Computed values

According to LAK on r2SCAN geometries, a Ga atom (bonded to 4 O; 3.90 Å from the defect) at an O vacancy (charge +2; the missing O was bonded to 2 Ga and 1 Zn; nearest metals Zn at 1.6 Å, Ga at 2.2 Å, Ga at 2.6 Å, Zn at 3.2 Å and Ga at 3.3 Å) in amorphous Ga-Zn-O with Ga:Zn = 1:1 (remark: such values missed their lab check; a learned potential made the glass; includes a lasting rearrangement of the glass; the sign means little, as η is near 1) has a ⁷¹Ga quadrupolar coupling constant C_Q of -13.5 MHz.